Calculated properties

r2SCAN+rVV10 run on N2H4 on amorphous SiO2 with 4.1 Si-CH3 groups/nm², adsorbed without dissociation, 0.69/nm² (remark: one small patch, and a learned potential made the glass) finished: N-H(ads)···O hydrogen bond length (shortest, H···O) = 2.29 Å, largest Δd(N-N) on adsorption = 0.005 Å, largest-magnitude change in N-H bond length on adsorption (signed) = 0.003 Å